Q: What does vdW-DF3-opt2 give for CoSiTi in Pnma?
A: The density of states N(E) averaged over approximately EF ± 0.4 eV is 0.762 states/eV per atom.

Task: estimate the HSE06+BSE result for CdGeMg2O4 in Pmm2.
Answer: median ħω of optical transitions 4.175 eV

Q: What does HSE06+D3(BJ) give for Nb5Te2 in I4/mmm?
A: The density of states N(E) averaged over approximately EF ± 0.2 eV is 0.588 states/eV per atom, the elastic constant C11 is 232.9 GPa, the elastic constant C12 is 111.9 GPa, the elastic constant C13 is 59.26 GPa, the elastic constant C33 is 140.3 GPa and the elastic constant C44 is -148.3 GPa.

Task: estimate the r²SCAN-L result for Al3Rh4W in I4/mmm.
Answer: density of states N(E) averaged over approximately EF ± 0.2 eV 0.863 states/eV per atom

Task: estimate the r2SCAN meta-GGA result for TiNi4Al5 in P4/mmm.
Answer: volume 12.6 Å^3/atom

Q: What does Stillinger-Weber (force field) give for Hg3ZnTe4 in Amm2?
A: The volume is 32.3 Å^3/atom.

Q: What does r2SCAN meta-GGA give for In2Sn7 in P-31m ((0001) biaxial strain, ε = +0.5%) (remark: doubtful)?
A: The total energy per atom referenced to zero strain is 0.636 meV/atom.

Q: What does r²SCAN+D3(BJ) give for CP2Si in Pmn2_1 (remark: doubtful: the result may have an error that comes from the set-up or the analysis)?
A: The average first-shell bond length around the P site is 2.004 angstrom.

Q: What does r2SCAN meta-GGA give for Hf4ZrS6Se4 in P3m1 (at 2 GPa)?
A: The average electron effective mass is 0.58 m₀.

Q: What does r2SCAN meta-GGA give for LiZrIrSn in P-43m?
A: The heat of formation is -0.56 eV per atom.

Task: estimate the r²SCAN+D3(BJ) result for C6H6N4O2 in P-1 ((001) biaxial strain, ε = +3%).
Answer: calculated Eg (direct) 2.832 eV

Q: What does HSE12s give for AgMg2Ni in Fm-3m?
A: The density of states N(E) averaged over approximately EF ± 0.2 eV is 0.336 states/eV per atom, the average Fermi velocity is 10.55 10⁵ m/s, the VRH shear modulus G is 29.22 GPa, the Young's modulus E in the Hill approximation is 77.61 GPa, the elastic constant C11 is 93.10 GPa and the elastic constant C12 is 66.35 GPa.

Q: What does DFT (PBEsol) give for BrOSm in R-3m?
A: The density of states N(E) averaged over approximately EF ± 0.2 eV is 2.438 states/eV per atom, the spin polarisation near the Fermi level is 100 % and the maximum site-projected spin moment is 5.037 μ_B.

Q: What does HSE06 hybrid DFT give for In2La2Lu2O in I4/mmm (remark: without LO-TO splitting)?
A: The highest optical phonon frequency at Γ is 316 1/cm.

Task: estimate the r²SCAN+rVV10 result for HgGeS in P3m1.
Answer: calculated energy band gap 0.81 eV

Task: estimate the r2SCAN meta-GGA result for AlAuTa2 in I4/mmm.
Answer: heat of formation -0.26 eV per atom